Task: estimate the HSE06-D3(BJ)//r²SCAN+rVV10 result for the etch step (*Ge)2(*GeH)GeH + HF(g) → (*Ge)2GeHF + *GeH2 (HF breaking the Ge-Ge dimer bond) on dimerized Ge(100)-(2×1) with one terminal Ge-H bond per dimer atom (1.28 nm² cell) (remark: not checked against measurements).
Answer: E_ads of the reactant (negative if bound) -0.20 eV

Q: What does ωB97M-V//ωB97X-D3(BJ) give for the vapour-phase ligand metathesis Pt(CH3)2(1,5-C8H12) + AlI3 → Pt(CH3)I(1,5-C8H12) + Al(CH3)I2 (cod: 1,5-cyclooctadiene) (remark: not checked against measurements)?
A: The H(products) − H(reactants) at 298 K is -25.4 kJ mol⁻¹, the Gibbs free energy of the products relative to the reactants at 100 °C and 1 bar is -35.3 kJ mol⁻¹, the Gibbs free energy of the products relative to the reactants at 200 °C and 1 bar is -37.6 kJ mol⁻¹, the Gibbs free energy of the products relative to the reactants at 300 °C and 1 bar is -39.9 kJ mol⁻¹ and the Gibbs free energy of the products relative to the reactants at 400 °C and 1 bar is -42.1 kJ mol⁻¹.

Task: estimate the RPBE//rev-vdW-DF2 result for H* on Mo(321) precovered with 1.2 PhEt/nm² (1.67 nm² cell, PhEt: ethylbenzene) (remark: the same calculation in rev-vdW-DF2 missed its lab check on clean surfaces).
Answer: formation energy referenced to gas-phase H2 -0.62 eV

Task: estimate the r²SCAN+rVV10 result for a gain peak (mostly the rock of CH3 bonded to O) in the infrared difference spectrum (after less before, reacting groups only, field normal to the surface, 20 cm-1 line width) of the step Si-H* + SiPh(OMe)3 → Si-SiPh(OMe)2* + MeOH on Si(100)-(2×1) with the dangling bond of each dimer atom saturated by H (1.2 nm² cell) (remark: the product may have lower forms).
Answer: harmonic frequency ω 1198 cm^-1

Task: estimate the r2SCAN meta-GGA result for TiAl (space group P4/mmm) (L10 structure, in shear on (111) along [1-10], other stresses relaxed) (remark: run without spin, though a magnetic state lies lower at the highest stress).
Answer: shear stress based on instantaneous area at a shear strain γ of 1.4% 0.86 GPa, shear stress based on instantaneous area at a shear strain γ of 3.5% 2.04 GPa, shear stress based on instantaneous area at a shear strain γ of 7% 3.77 GPa, shear stress based on instantaneous area at a shear strain γ of 10.5% 5.45 GPa, shear stress based on instantaneous area at a shear strain γ of 14% 6.93 GPa and shear stress based on instantaneous area at a shear strain γ of 17.5% 7.93 GPa

Task: estimate the rev-vdW-DF2 result for H abstraction from CH3CH2OH* forming CH3CH2O* and H* on Rh(111) functionalized with 1.9 acac per nm² (1.57 nm² cell, acac: acetylacetonate) (remark: not checked against measurements).
Answer: ΔE of reaction with adsorbates at infinite separation 0.15 eV

Q: What does HSE06 hybrid DFT give for an interstitial hydrogen atom neighboring a gallium dopant on a titanium site in rutile (titanium dioxide) (charge -1, spin 1/2, about C1 symmetry, nucleus: O with 3 Ti at 1.87 to 2.04 Å, 2.04 Å from the atom with the most spin) (remark: the sign means little, as η is near 1)?
A: The CQ(¹⁷O) is 1.33 MHz and the ηQ is 0.96.

Task: estimate the r²SCAN on HSE06 geometries result for an iridium dopant on a silicon site in quartz (silica) (space group #154) (charge -2, spin 1/2, about C1 symmetry, nucleus: O with 1 Si at 1.58 Å and 1 Ir at 2.03 Å, 2.03 Å from the atom with the most spin) (remark: in a test radical the isotropic part was over 25% off the all-electron value).
Answer: a_iso(¹⁷O) -2.68 MHz and uniaxial hyperfine constant b of the oxygen-17 nucleus (A∥ = a + 2b) -4.30 MHz

Q: What does PBEsol ΔSCF on r²SCAN geometries give for a tungsten dopant on a hafnium site neighboring a silicon dopant on a hafnium site in m-hafnium oxide (charge +2, atom: O with 1 W at 1.87 Å and 2 Hf at 2.30 to 2.35 Å, 1.9 Å from the defect) (remark: such values missed their lab check)?
A: The ΔEB(O 1s) relative to the same site in the perfect lattice is 0.39 eV and the O 1s binding energy minus its site-averaged value in the defect-free lattice is 0.63 eV.

Task: estimate the rev-vdW-DF2 result for gaseous TiC17H35NO5 in the saturated vapor over solid Ti2(C8H14NO2)2(OiPr)6 (C8H14NO2 has SMILES COCCN=C(C)C=C(C)[O-]) (molecular crystal, space group P-1, 1 formula unit per primitive cell, hypothetical packing copied from the Zr analogue) (remark: this method missed its lab check on differences between like compounds; melting and decomposition are ignored; this method overstates metal-organics' vapor pressures, on average over tenfold; a very soft mode may overstate the entropy and pressure; this functional's sublimation energies depend on the pseudopotentials).
Answer: mol. frac. at temp. where VP is 1 Torr 1

Q: What does TASK give for the Ge interstitial near the interface between HfO2/SiO2 and Si0.75Ge0.25(001) strained to Si (7.0 Å into the Si0.75Ge0.25 from interface 4, the lower (001) face of Si0.75Ge0.25 against SiO2, bonded to 2 Ge + 4 Si at charge +2, bonded to 3 Si at charge -2) (remark: one site in one model; the same calculation in HSE06 missed its lab check)?
A: The Fermi level position above the Si0.75Ge0.25 VBM where the stable charge state changes between +2 and 0 is 0.13 eV and the Fermi level position above the Si0.75Ge0.25 VBM where the stable charge state changes between 0 and -1 is 0.84 eV.

Q: What does PBEsol on r²SCAN geometries give for Si_Ru in a-Ru46W28N26 (mean over sites) (remark: not checked against measurements; a learned potential made the glass; some hops differ from the host atom's; only 1 site gave a value; sites were chosen for an easy hop of the host's atom)?
A: The Eb(solute–V_Ru), neighbouring pair, positive for attraction is 0.31 eV and the vacancy-hop activation energy relative to Ru self-diffusion (migration barrier difference minus binding energy) is -1.08 eV.

Q: What does HSE06 hybrid DFT give for a titanium dopant on an yttrium site in C-type yttrium oxide (charge 0, spin 1/2, on the Y site with 6 O at a mean 2.28 Å, about S6 symmetry, nucleus: Y with 6 O at 2.25 to 2.32 Å, 3.46 Å from the atom with the most spin, mean of 6 alike) (remark: hardly checked against measurements for such a metal; the isotropic part lacks core polarization)?
A: The A_iso(⁸⁹Y) is -1.09 MHz and the anisotropic ⁸⁹Y hyperfine parameter b (A∥ = a + 2b) is -0.10 MHz.

Q: What does PBEsol on r²SCAN+rVV10 geometries give for a polar Pca2_1 Hf0.5Zr0.5O2(111) slab between the (0001) faces of two ruthenium electrodes shorted together (6 cation planes thick, ordered alloy, hcp Ru strained to fit the film, abrupt single-domain model, polarization counted from cubic fluorite, with V in place of all the outermost cations and 1/2 O added for each outermost cation at its top interface, polarized away from the top interface) (remark: not checked against measurements; sensitive to spin)?
A: The shift in the top-electrode electron injection barrier, referenced to the stoichiometric interface is 0.23 eV.

Task: estimate the optB88-vdW//rev-vdW-DF2 result for the reaction HI* → H* + I* on Ir(111) precovered with 1.9 (MeCp) per nm² (1.61 nm² cell) (remark: the same calculation in rev-vdW-DF2 missed its lab check on clean surfaces' barriers; any barrier to entering the layer is left out; the saddle is mainly another motion than the bond's breaking).
Answer: ETS relative to the gas-phase reactant -0.30 eV

Q: What does RPBE on rescaled r²SCAN geometries give for the complex of an interstitial N atom and a substitutional P_Ru defect in hexagonal ruthenium (Ru) (space group #194) (96-site supercell, 1.67 Å apart, sharing no host neighbours, N beside 3 Ru) (remark: not checked against measurements; the interaction reaches far, so further shells and periodic images may matter)?
A: The binding energy Eb (positive values indicate an attractive interaction) is 1.082 eV.